Simulation summary

SrPdF6 (R-3)
functional: r²SCAN
elastic constant (C11): 30.2 GPa
elastic constant (C12): 9.0 GPa
elastic constant (C13): 15.5 GPa
elastic constant (C33): 41.6 GPa
elastic constant (C44): 21.2 GPa
elastic constant (C14): -7.3 GPa

AsCdO₆Sb (P3̄1c, #163)
functional: r²SCAN
mean Bader charge (Cd): 1.45 e
mean Bader charge (Sb): 3.06 e
mean Bader charge (As): 2.86 e
mean Bader charge (O): -1.23 e

C₁₇H₂₀O₂ (P1̄, #2)
functional: r2SCAN+rVV10 shifted to the HSE06 gap
refractive index at long wavelengths: 1.78
electronic permittivity: 3.16
refractive index at 589 nm: 1.84
birefringence at long wavelengths: 0.396
birefringence at 589 nm: 0.489
Abbe number: 17

Pt₃AlSi₅ (platinum aluminum silicide) (C2/c, #15)
functional: r²SCAN
volume: 16.0 Å³ per atom